Simulation summary

[PBEsol] α-cristobalite SiO2(101) with 4.9 single silanols per nm², band of the Si-O stretch of OH bonded to Hf and Si (mixed with the torsion of OH bonded to Si; 2 modes per cell) at the reacting site before the step Hf-O-H* + ZrCl4 → Hf-O-ZrCl3* + HCl (earlier: HfCl4 binds at O-H and loses Cl as HCl, then H2O replaces the grafted group's Cl with OH, releasing HCl (three times)), 1.6 nm² cell (remark: not checked against measurements): per-cell infrared absorption intensity for light polarized normal to the surface = 20 km/mol